First-principles data

According to optB88-vdW//r2SCAN+rVV10, tricarbonyl(trimethylenemethane)ruthenium adsorbed on a full inhibitor layer of 3-hexyne (bound by hexyne → C6H9* + ½ H2; 3.4 per nm²), less one molecule per cell, on bare W(110) (1.48 nm² cell) (remark: not checked against measurements) has a non-dissociative adsorption energy (negative if bound) of -0.84 eV.
At the rev-vdW-DF2//r2SCAN+rVV10 level, bis(ethylcyclopentadienyl)ruthenium adsorbed on a full inhibitor layer of butylphosphonic acid (bound by BuPO3H2 → PC4H10O3* + ½ H2; 5.6 per nm²) on TiN(100) (clean surface) (1.78 nm² surface unit cell) (remark: not checked against measurements; its electronic state is in doubt) shows a non-dissociative adsorption energy (negative if bound) of -0.39 eV.
According to optB88-vdW//r2SCAN+rVV10, methoxo(methyl)bis(methylcyclopentadienyl)hafnium adsorbed on a full inhibitor layer of acetylacetone (enol) (bound by Hacac + NH2* → C5H7O2* + NH3; 3.4 per nm²) on a-Si₃N₄ slab terminated by NH₂ (4.3 nm⁻²) and NH (4.3 nm⁻²) (1.16 nm² surface unit cell) (remark: not checked against measurements; one patch of a glass that a learned potential made; the slab has a lower form) has a non-dissociative adsorption energy (negative if bound) of -1.01 eV.
According to optB88-vdW//r2SCAN+rVV10, HfI4 adsorbed on a full inhibitor layer of butylphosphonic acid (bound by BuPO3H2 + OH* → PC4H10O3* + H2O; 3.4 per nm²) on amorphous SiO₂ with 4.1 OH per 100 Å² of surface (1.45 nm² surface unit cell) (remark: not checked against measurements; one patch of a glass that a learned potential made; the slab has a lower form) has a non-dissociative adsorption energy (negative if bound) of -1.69 eV.
At the r2SCAN+rVV10 level, SiH2I2 adsorbed on clean (111) facet of Cu (0.88 nm² surface unit cell) (remark: the adsorbed molecule has a nearly broken bond) shows a non-dissociative adsorption energy (negative if bound) of -2.56 eV.
At the optB88-vdW//r2SCAN+rVV10 level, tetrakis(dimethylamido)titanium adsorbed on a full inhibitor layer of acetic acid (bound by AcOH → C2H3O2* + ½ H2; 7.6 per nm²), less one molecule per cell, on bare Ru(0001) (1.57 nm² cell) (remark: not checked against measurements) shows a non-dissociative adsorption energy (negative if bound) of -0.76 eV.
At the r2SCAN+rVV10 level, MoO2Br2 adsorbed on a full inhibitor layer of aniline (bound by aniline + OH* → C6H6N* + H2O; 4.5 per nm²), less one molecule per cell, on amorphous Al₂O₃ with 7.2 OH per 100 Å² of surface (1.11 nm² surface unit cell) (remark: not checked against measurements; one patch of a glass that a learned potential made; the slab has a lower form) shows a non-dissociative adsorption energy (negative if bound) of -0.73 eV.
According to rev-vdW-DF2//r2SCAN+rVV10, bis(ethylbenzene)molybdenum adsorbed on a full inhibitor layer of butanal (bound by butanal → C4H7O* + ½ H2; 5.9 per nm²) on clean (110) facet of Mo (1.54 nm² surface unit cell) (remark: not checked against measurements) has a non-dissociative adsorption energy (negative if bound) of -0.57 eV.
At the rev-vdW-DF2//r2SCAN+rVV10 level, H2 adsorbed on AlN(0001), with NH2 on three in four of the top Al atoms and NH3 on the rest, carrying the product of Ru(tmm)(CO)3 → Ru(tmm)(CO)2* + CO (1.00 nm² surface unit cell) (remark: not checked against measurements; the polar slab has an unscreened field; the precursor's own reaction is doubtful) shows a non-dissociative adsorption energy (negative if bound) of -0.09 eV.